| Compound | Symmetry | Functional | Remark | Result |
|---|---|---|---|---|
| Sr3CuFe2O8 | P4/mmm | DFT (r2SCAN) | - | magnetic moment 0.0 μB/atom |
| CsK2FeO4 | I-42m | r2SCAN+U | the magnetic order is undecided | magnetic moment 0.0 μB/atom |
| TmMg9 | P4/m | DFT (r2SCAN) | 4f moments left out | magnetic moment 0.0 μB/atom |
| MgAlCrO4 | P-4m2 | r2SCANh | - | computed least direct gap 4.85 eV; density 4.04 g/cm³ |
| WFe2Be | Fm-3m | DFT-PBE | - | shear modulus 134 GPa; Young's modulus 342 GPa |
| Y2MnRuO7 | Imma | r2SCAN+U | - | density 5.84 g/cm³; energy above competing phases -7 meV/atom; states at Fermi level 0.08 per eV per atom |
| Cd13Sb10 | P-1 | r2SCAN+rVV10 | - | energy above competing phases 12 meV/atom |
| La3CBi | Pm-3m | DFT (r2SCAN) | - | volume 29 Å³/atom |
| GdIr2GeSi | I4mm | DFT (r2SCAN) | - | volume 17 Å³/atom |
| NaMnSe2 | Pm | DFT (r2SCAN) | - | density 3.90 g/cm³; energy above competing phases 170 meV/atom; cohesive energy 3.18 eV/atom |
| Tl2AuInSe4 | I4/mcm | hybrid DFT (HSE06) | - | computed least direct gap 0.97 eV |
| Ni3RhGa4 | R3 | DFT (r2SCAN) | - | formation energy -0.4 eV/atom |